| compound | symmetry | method | formation energy per atom [eV atom⁻¹] | experiment |
|---|---|---|---|---|
| Mn2Fe7Si3 | P-1 | DFT (r2SCAN) | -0.18 | - |
| Ti₂Mo₂GaC₃ | P6₃/mmc, no. 194 | DFT (r2SCAN) | -0.64 | - |
| La₄Bi₃Te | I4/mmm, no. 139 | r2SCAN+rVV10 | -1.47 | - |
| Rb₅Ag₄₂ | P3̄, no. 147 | r2SCAN+rVV10 | 0.02 | - |
| Pt₂Pb₂Te | P6₃mc, no. 186 | DFT (r2SCAN) | -0.24 | - |
| MnTi₃O₇ | P1̄, no. 2 | DFT (r2SCAN) | -3.07 | - |
| TlZn₂IrSe₄ | P3̄m1, no. 164 | hybrid DFT (HSE06) | -0.64 | - |
| KMg₂BiTe | Pnma, no. 62 | HSE06+D3 | -0.75 | - |
| CdGa₇Al₇PbAs₁₆ | C2, no. 5 | DFT (r2SCAN) | -0.46 | - |
| Th₂Co₃Ga | P6₃/mmc, no. 194 | DFT (r2SCAN) | -0.16 | - |
| RuIr₃Sb₃Te₂S₃ | R3, no. 146 | r2SCAN+rVV10 | -0.49 | - |
| Fe₈Co₁₆Sn₇B | Fm3̄m, no. 225 | DFT-PBEsol | 0.01 | - |
| Tl₃SbSe₄ | I4̄3m, no. 217 | r2SCAN+rVV10 | -0.35 | - |
| LiMg₂InO₄ | P4/mmm, no. 123 | r2SCAN+rVV10 | -2.44 | - |
| BaZr₂Si₂O | Pmmn, no. 59 | DFT (r2SCAN) | -1.48 | - |
| LiBiTiO₄ | P2₁/c, no. 14 | r2SCAN+rVV10 | -2.44 | - |
| MgAl2O4 | Cmcm | DFT (r2SCAN) | -3.16 | MgAl2O4 (spinel, Fd-3m): formation enthalpy = -2310.4 kJ/mol (298 K) |
| Be₂PN₃ | Cmc2₁, no. 36 | r2SCAN+rVV10 | -1.23 | - |
| Cu6Au3Be2Zn4 | Immm | DFT (r2SCAN) | -0.10 | - |
| HfTaOsSn | P4/nmm | DFT (r2SCAN) | -0.32 | - |
| YMoSbO₆ | P4̄2₁m, no. 113 | r2SCAN+U+rVV10 | -2.42 | - |
| Hg2Pd2O7 | Fd-3m | DFT (r2SCAN) | -0.35 | - |
| Cu₃As₅TeO₁₈ | P321, no. 150 | DFT (r2SCAN) | -1.10 | - |
| Mg₁₆Ti₁₅OsO₄₈ | R3, no. 146 | DFT (r2SCAN) | -3.12 | - |
| Cs₂La₄Th₂Ge₅Se₇ | P1, no. 1 | DFT-PBEsol | -1.29 | - |
| K₃Rh₉In₃Sn₈ | P6̄m2, no. 187 | r2SCAN+rVV10 | -0.41 | - |
| Na₃CuNb₂Sb₂O₁₂ | P1̄, no. 2 | DFT (r2SCAN) | -2.10 | - |
| Ca₇Mg₁₆GeF₄₈ | C2, no. 5 | r2SCAN0 | -3.93 | - |
| ZnGe2I6 | P-3m1 | r2SCAN+rVV10 | -0.39 | - |
| PdGa₁₅RhSn₇O₄₀ | P1, no. 1 | r2SCANh | -1.81 | - |
| Y₂Cu₂O₂(OH)SeS | R3̄m, no. 166 | r2SCAN+rVV10 | -2.08 | - |
| Ba₆GeO₂ | C2/m, no. 12 | r2SCAN+rVV10 | -1.42 | - |